Calculated properties

Task: estimate the BLYP result for Ag<sub>3</sub>Au<sub>3</sub>TaNbS<sub>8</sub> (space group C222, orthorhombic).
Answer: mean atomic volume 30.8 Å³/atom

Q: What does PET-OMAD-S (machine-learned potential) give for ordered Mg<sub>0.5</sub>Zn<sub>0.5</sub>S<sub>0.625</sub>Se<sub>0.375</sub> (space group R3m, rhombohedral)?
A: The mean atomic volume is 22.0 Å³/atom.

Task: estimate the r2SCAN meta-GGA result for Rb2KAu3Bi2 (space group R-3m).
Answer: mean atomic volume 33.8 Å³/atom

Task: estimate the WC result for spinel ZnGa2O4 (space group Fd-3m).
Answer: mean atomic volume 10.4 Å³/atom